Task: estimate the r²SCAN result for monoclinic In6Al2P5As3 (Cm).
Answer: m_e* 0.09 mₑ

Q: What does PBEsol give for cubic LiTiRhSn (F-43m)?
A: The m_e* is 0.90 mₑ.

Q: What does HSE06 give for Na2CdCl2Br2 (I4/mmm)?
A: The m_e* is 0.40 mₑ.

Task: estimate the AM05+U+SOC result for rhombohedral GdGa3O6 (R3).
Answer: m_e* 0.28 mₑ

Q: What does r²SCAN give for cubic LiTaPtCd (F-43m)?
A: The m_e* is 1.87 mₑ.

Q: What does r2SCAN+D4 give for monoclinic Ba5AsP7 (Cm)?
A: The m_e* is 0.47 mₑ.

Q: What does TASK give for ThCdNAs (R-3m)?
A: The m_e* is 0.42 mₑ.

Q: What does LDA give for trigonal KGaPH (P3m1)?
A: The m_e* is 0.14 mₑ.

Q: What does HSEsol+SOC give for monoclinic NaAgO2 (C2/c)?
A: The m_e* is 1.20 mₑ.

Task: estimate the PBEsol result for tetragonal Tl2MnCl5Br (I4mm).
Answer: m_e* 0.67 mₑ

Task: estimate the PBEsol result for tetragonal K2ScH5 (P4/mmm) (remark: doubtful).
Answer: m_e* 1.03 mₑ

Q: What does PBEsol give for monoclinic PbTi2O5 (C2)?
A: The m_e* is 1.82 mₑ.

Q: What does GLLB-SC give for GaAlN2 (P3m1) (at 12 GPa)?
A: The m_e* is 0.27 mₑ.

Task: estimate the r2SCAN+D3(BJ)-ATM result for rhombohedral ZnHfO3 (R-3).
Answer: m_e* 0.41 mₑ

Task: estimate the r²SCAN result for tetragonal GaB2N2P (I-4m2) (remark: doubtful).
Answer: m_e* 0.47 mₑ

Task: estimate the WC result for trigonal Mg2HgSSe2 (P3m1).
Answer: m_e* 0.09 mₑ